First-principles data

compound	space group	system	functional	remark	result
SrIn2N2	P63/mmc	-	r2SCAN+SOC	The undoped crystal's own electrons and holes change the coefficient by 10 μV/K or more up to 10¹⁹ per cm³ at 900 K, and the second set's often at heavier doping and lower temperature too. Those values hang on the gap, and on giving electrons and holes the same relaxation time. r2SCAN usually makes a gap too narrow. HSE06 gives these bands a gap of 1.12 eV	Seebeck coefficient S (undoped, DOS scattering, 300 K) -1024 μV K⁻¹
FeCoRh6	P4/mmm, No. 123	-	r2SCAN+SOC	-	magnetic anisotropy energy density 0.25 MJ/m³; magnetic anisotropy ΔE 0.084 meV per magnetic atom; μ₀H_a 0.72 T; κ (magnetic hardness) 0.64; theoretical (BH)_max 155 kJ/m³
BaAgF6	R-3m	-	DFT-HSE06	-	maximum magnitude of the atomic-sphere moment μ(Ag) 0.44 μB
glassy Sb0.53Se0.47	-	-	r2SCAN with HSE06's shift	a learned potential made the glass; this method failed a lab check: Tauc gap, between like materials	calculated Tauc gap 0.811 eV
Ag(HF2)2	Fddd, No. 70	-	r2SCAN+rVV10 shifted to the HSE06 gap	-	constringence 7.6
glassy Se0.55Te0.4In0.05	-	-	r2SCAN with HSE06's shift	-	calculated Tauc gap 0.871 eV
Sc5Mg2Co2Pd	P4/mbm, No. 127	-	DFT-r2SCAN	-	antiferromagnetic-to-paramagnetic transition temperature 198 K; spin wave (SW) bandwidth WSW 352 meV; highest magnon speed 52 km/s
YCo12	I4/mmm	-	r2SCAN+SOC	-	orbital moment of Y for a-axis magnetisation -0.019 μB
Ag4SiO4	P42/n, No. 86	T/K = 300	DFT-r2SCAN	-	anharmonic phonon line width in % of frequency (heat-capacity-weighted average) 4.4
CaAgP	P-62m, No. 189	Ca interstitial, in the growth environment that most promotes this defect	r2SCAN with HSE06 band edges	further charges may be stable	formation energy with the Fermi level at midgap 4.31 eV
ordered CeOI0.5Br0.5	P4mm, No. 99	-	r2SCAN+U shifted to the HSE06 gap	-	n∞ 1.96; high-frequency relative permittivity 3.84; n(589 nm) 1.99; long-wavelength refractive-index anisotropy 0.083; Δn(589 nm) 0.089; constringence 38
BaCaMgTe3	Cmcm	-	r2SCAN+SOC	-	c-axis Seebeck coefficient αc (undoped, T = 900 K) 23 μV K⁻¹